Simulation summary

Task: estimate the r2SCAN result for cubic intermetallic MgPd$_2$Pt (space group No. 225).
Answer: mean Bader basin volume (Mg) 5.4 Å³, mean Bader basin volume (Pd) 18.4 Å³ and mean Bader basin volume (Pt) 19.5 Å³

Q: What does r2SCAN+rVV10 give for orthorhombic C$_2$H$_7$NaO$_4$S$_2$ (space group No. 33)?
A: The mean Bader basin volume (Na) is 8.1 Å³, the mean Bader basin volume (H) is 5.6 Å³, the mean Bader basin volume (C) is 8.9 Å³, the mean Bader basin volume (O) is 17.9 Å³ and the mean Bader basin volume (S) is 17.5 Å³.

Task: estimate the r2SCAN+U result for In$_{2}$NiPbO$_{6}$ (space group R3).
Answer: mean Bader basin volume (Pb) 14.1 Å³, mean Bader basin volume (Ni) 9.4 Å³, mean Bader basin volume (In) 12.0 Å³ and mean Bader basin volume (O) 12.8 Å³

Q: What does r2SCAN give for orthorhombic intermetallic VNiAl (space group No. 63)?
A: The mean Bader basin volume (V) is 11.6 Å³, the mean Bader basin volume (Ni) is 17.8 Å³ and the mean Bader basin volume (Al) is 7.9 Å³.

Task: estimate the r2SCAN result for orthorhombic intermetallic VFe$_3$Rh$_4$ (space group No. 51).
Answer: mean Bader basin volume (V) 9.6 Å³, mean Bader basin volume (Fe) 10.4 Å³ and mean Bader basin volume (Rh) 16.7 Å³

Q: What does r2SCAN give for rhombohedral Cu$_2$CoTi$_3$S$_8$ (copper cobalt titanium sulfide) (space group No. 166)?
A: The mean Bader basin volume (Cu) is 13.2 Å³, the mean Bader basin volume (Co) is 9.9 Å³, the mean Bader basin volume (Ti) is 8.9 Å³ and the mean Bader basin volume (S) is 22.3 Å³.

Q: What does r2SCAN give for orthorhombic Ba$_4$Al$_3$Ge (barium aluminum germanide) (space group No. 25)?
A: The mean Bader basin volume (Ba) is 34.1 Å³, the mean Bader basin volume (Al) is 38.7 Å³ and the mean Bader basin volume (Ge) is 43.1 Å³.

Q: What does r2SCAN give for monoclinic intermetallic LaAu$_{11}$Sn (space group No. 12)?
A: The mean Bader basin volume (La) is 21.6 Å³, the mean Bader basin volume (Au) is 19.9 Å³ and the mean Bader basin volume (Sn) is 16.6 Å³.

Task: estimate the r2SCAN result for YPd3Si (space group P4mm).
Answer: mean Bader basin volume (Y) 15.2 Å³, mean Bader basin volume (Pd) 20.2 Å³ and mean Bader basin volume (Si) 12.3 Å³

Task: estimate the r2SCAN+rVV10 result for monoclinic C9H16BNS (space group No. 9).
Answer: mean Bader basin volume (C) 10.6 Å³, mean Bader basin volume (H) 7.1 Å³, mean Bader basin volume (B) 2.9 Å³, mean Bader basin volume (N) 8.2 Å³ and mean Bader basin volume (S) 28.2 Å³

Task: estimate the r2SCAN result for Sr2MgIrGa2 (space group Ibam).
Answer: mean Bader basin volume (Sr) 23.1 Å³, mean Bader basin volume (Mg) 7.9 Å³, mean Bader basin volume (Ir) 27.1 Å³ and mean Bader basin volume (Ga) 34.9 Å³

Task: estimate the r2SCAN+U+rVV10 result for monoclinic RbNaMnBr$_4$ (rubidium sodium manganese bromide) (space group No. 11).
Answer: mean Bader basin volume (Rb) 29.2 Å³, mean Bader basin volume (Na) 10.5 Å³, mean Bader basin volume (Mn) 14.3 Å³ and mean Bader basin volume (Br) 42.5 Å³

Q: What does r2SCAN give for monoclinic Hf$_2$PtAs (hafnium platinum arsenide) (space group No. 11)?
A: The mean Bader basin volume (Hf) is 14.0 Å³, the mean Bader basin volume (Pt) is 25.3 Å³ and the mean Bader basin volume (As) is 21.8 Å³.

Q: What does r2SCAN give for Ni3Sn-type MoRh$_3$?
A: The mean Bader basin volume (Mo) is 12.5 Å³ and the mean Bader basin volume (Rh) is 14.5 Å³.

Q: What does r2SCAN give for monoclinic intermetallic La$_6$Ir$_2$PtAu$_3$ (space group No. 12)?
A: The mean Bader basin volume (La) is 22.6 Å³, the mean Bader basin volume (Ir) is 32.4 Å³, the mean Bader basin volume (Pt) is 32.9 Å³ and the mean Bader basin volume (Au) is 34.9 Å³.

Q: What does r2SCAN+U give for Na4TlCu3F12 (space group Im-3)?
A: The mean Bader basin volume (Na) is 7.7 Å³, the mean Bader basin volume (Tl) is 26.7 Å³, the mean Bader basin volume (Cu) is 10.7 Å³ and the mean Bader basin volume (F) is 14.5 Å³.

Q: What does r2SCAN+rVV10 give for orthorhombic Pb3 S1 Se2 (space group No. 71)?
A: The mean Bader basin volume (Pb) is 25.2 Å³, the mean Bader basin volume (Se) is 31.8 Å³ and the mean Bader basin volume (S) is 28.8 Å³.

Q: What does r2SCAN+U give for CaLaFe2O6 (space group P21/m)?
A: The mean Bader basin volume (Ca) is 11.8 Å³, the mean Bader basin volume (La) is 16.8 Å³, the mean Bader basin volume (Fe) is 7.0 Å³ and the mean Bader basin volume (O) is 12.1 Å³.

Q: What does r2SCAN give for tetragonal intermetallic Ti$_4$TaIr$_5$ (space group No. 123)?
A: The mean Bader basin volume (Ti) is 8.8 Å³, the mean Bader basin volume (Ta) is 13.3 Å³ and the mean Bader basin volume (Ir) is 20.4 Å³.

Q: What does r2SCAN+rVV10 give for Cs2BeSiS4 (space group Fddd)?
A: The mean Bader basin volume (Cs) is 37.8 Å³, the mean Bader basin volume (Be) is 2.0 Å³, the mean Bader basin volume (Si) is 5.5 Å³ and the mean Bader basin volume (S) is 35.0 Å³.

Task: estimate the r2SCAN result for tetragonal SrSnO$_3$.
Answer: mean Bader basin volume (Sr) 16.2 Å³, mean Bader basin volume (Sn) 9.4 Å³ and mean Bader basin volume (O) 13.5 Å³

Q: What does r2SCAN give for cubic Hf$_2$Ir$_6$B (hafnium iridium boride) (space group No. 225)?
A: The mean Bader basin volume (Hf) is 11.3 Å³, the mean Bader basin volume (Ir) is 17.1 Å³ and the mean Bader basin volume (B) is 5.0 Å³.

Q: What does r2SCAN+rVV10 give for orthorhombic Sr$_3$CrAs$_3$ (strontium chromium arsenide) (space group No. 64)?
A: The mean Bader basin volume (Sr) is 20.9 Å³, the mean Bader basin volume (Cr) is 13.3 Å³ and the mean Bader basin volume (As) is 41.0 Å³.

Task: estimate the r2SCAN result for cubic intermetallic YRh$_4$In (space group No. 216).
Answer: mean Bader basin volume (Y) 14.0 Å³, mean Bader basin volume (Rh) 17.5 Å³ and mean Bader basin volume (In) 17.9 Å³